LAK on r2SCAN+rVV10 geometries run on Si-doped 2H-WSe2 (P63/mmc) with 2.08% of Se sites substituted (6.7×10²⁰ cm⁻³), bulk layered compound, periodic impurities in the neutral charge state, lattice vectors from r2SCAN+rVV10 before doping, SOC off (remark: not checked against measurements) finished: calculated mean Si p-like gap-state energy above the VB edge = 0.76 eV, calculated bottom of the Si p in-gap level, above E_VBM = 0.70 eV, calculated upper bound of the Si p-derived gap state, referenced to the valence band edge = 0.89 eV, occupancy f of the Si-p gap level = 0.0 %, Si character of the Si p-like in-gap state = 27 %